First-principles data

Calculations on F on O's site next to Mg on In's site in bixbyite In2O3 (Ia-3) (in its lowest form at each charge) with HSE (remark: not checked against measurements) yield a change in defect formation energy at -1.5% volumetric strain under hydrostatic deformation, charge state 0 of -56 meV, a change in defect formation energy at +1.5% volumetric strain under hydrostatic deformation, charge state 0 of 47 meV, a change in defect formation energy at -2% biaxial strain in the (001) plane, most favorable orientation, charge state 0 of -92 meV, a change in defect formation energy at +2% biaxial strain in the (001) plane, most favorable orientation, charge state 0 of 39 meV, a strain-induced shift in formation energy for the lowest-energy defect orientation, uniaxial stress along [110], -1% strain, q = 0 of -24 meV and a strain-induced shift in formation energy for the lowest-energy defect orientation, uniaxial stress along [110], +1% strain, q = 0 of 3 meV.